Calculated properties

crystal & case & method & result \\
\hline
the gas-phase oxidative addition Ir(MeCp) + GeH4 → IrH(GeH3)(MeCp) & - & ωB97X-D3(BJ) & Ge-H distance (broken bond, in the product) 2.71 Å; Ge-H Mayer bond order (broken bond, in the product) 0.05; Ir-Ge distance (new bond in the product) 2.42 Å; Ir-Ge Mayer bond order (new bond in the product) 0.94; Ir-H distance (new bond in the product) 1.61 Å; Ir-H Mayer bond order (new bond in the product) 0.90 \\
GeH2(OH)2 + H2O → GeH(OH)3 + H2 protolysis transition state in the gas phase & on the singlet potential energy surface & ωB97X-D3(BJ) & Ge-H distance (breaking bond) 1.93 Å; Ge-H Mayer bond order (breaking bond) 0.46; H-O distance (breaking bond) 1.17 Å; H-O Mayer bond order (breaking bond) 0.48; Ge-O distance (forming bond) 1.96 Å; Ge-O Mayer bond order (forming bond) 0.61 \\
transition state in the aqueous oxidation of the Ge-H bond of Ge(GeH3)3-H (a cluster model of germanium) by H2O2 with F⁻ & 3 further explicit waters, etchant at 1 mol/L, its parts already together, one-step oxidation; at this point: Ge-O forms, H-O forms, Ge-H breaks, O-O breaks and H transfer & B3LYP-D4/C-PCM & Ge-H distance (bond to the leaving group) 1.660 Å; magnitude of the imaginary frequency 838 cm-1; Ge-O distance (forming bond) 2.966 Å; angle between the forming bond and the bond to the leaving group 7 degrees \\